{"formula": "AlB3Fe3Ga", "sg": "No. 63", "xc": "r²SCAN", "ΔE_f [eV atom⁻¹]": -0.20}
{"formula": "HgNb2Te4", "sg": "P3m1", "xc": "vdW-DF3-opt2", "sliding energy barrier [meV/Å^2]": 4.32, "interlayer sliding barrier (at the harder gap if there are two) [meV/Å^2]": 4.32}
{"formula": "Ge: germanium with 1 B and 1 N added, and 3 Ge removed, in charge state −1, structure 1dbf1c", "xc": "PBEsol", "E_rel (start = 0) [eV]": -0.44}
{"formula": "Ba3MgSe2S3", "sg": "P63/mcm", "case": "(21-30) surface", "xc": "r²SCAN+rVV10", "work function φ [eV]": 2.77}
{"formula": "AgBa2Ge2", "sg": "No. 63", "xc": "PBE", "mass density [g/cm^3]": 5.65, "energy relative to competing phases [meV per atom]": 25, "atomization energy per atom [eV atom⁻¹]": 3.25, "total DOS at the Fermi energy [per eV per atom]": 0.44}
{"formula": "C2Cr2Ru", "sg": "No. 63", "xc": "r²SCAN", "maximum local magnetic moment [μB]": 1.37, "spontaneous magnetization [T]": 0.00, "magnitude of the spin polarization at the Fermi level [%]": 0.0, "energy of the lowest non-ferromagnetic order relative to the ferromagnetic state [meV per magnetic atom]": -119}
{"formula": "LuO8RbW2", "sg": "No. 164", "xc": "r²SCAN", "mass density [g/cm^3]": 5.37, "energy relative to competing phases [meV per atom]": 38, "atomization energy per atom [eV atom⁻¹]": 6.36}
{"formula": "KNaSiH6", "sg": "F-43m", "xc": "r²SCAN", "magnetic moment per atom [μ_B/atom]": 0.00}